At the r2SCAN level, MAX-phase Zr2GaC shows a C_abs/V of a small sphere in water (400–700 nm) of 15 μm²/μm³ and a C_abs/V of a small sphere in water (700–1350 nm) of 5.8 μm²/μm³.
At the r2SCAN level, RhSn [P6/mmm] shows a rhodium 4d density of states at the Fermi energy per eV per rhodium atom of 0.24, a tin 5s density of states at the Fermi energy per eV per tin atom of 0.026 and a tin 5p density of states at the Fermi energy per eV per tin atom of 0.25.
At the r2SCAN level, ThRu [Cmcm] shows an elastic stiffness C44 of 46.4 GPa, an elastic stiffness C55 of 21.5 GPa and an elastic stiffness C66 of 21.1 GPa.
According to r2SCAN, Ca2Pt3Ge4 [Cmce, no. 64] has a plasma energy ħω_p of 3.61 eV, a v_F,rms of 4.76 ×10⁵ m/s, a bulk resistivity × electron mean free path of 20.2 ×10⁻¹⁶ Ω m², an ω_p,min of 3.38 eV, a maximum plasma energy ħω_p of 3.88 eV and a resistivity × MFP along the best axis of 17.8 ×10⁻¹⁶ Ω m².
At the r2SCAN+rVV10 level, Rb2ReI2Br4 [I4/m, no. 87] shows an E(VB) − E(VB−1) in the spin channel of the valence-band maximum of 0.11 eV.
At the HSE06 level, ErTmO2S [P3m1, no. 156] (remark: 4f levels left out) shows a computed bandgap of 4.2 eV.
At the r2SCAN level, NaCuPaS3 [Cmcm, no. 63] shows a net spin moment of 0.0 μB/atom.
According to r2SCAN, TaW2Mo8 [C2/m, no. 12] has a plasma energy ħω_p of 6.63 eV, a v_F,rms of 7.77 ×10⁵ m/s, a bulk resistivity × electron mean free path of 9.18 ×10⁻¹⁶ Ω m², an ω_p,min of 6.29 eV, a maximum plasma energy ħω_p of 6.98 eV and a resistivity × MFP along the best axis of 8.65 ×10⁻¹⁶ Ω m².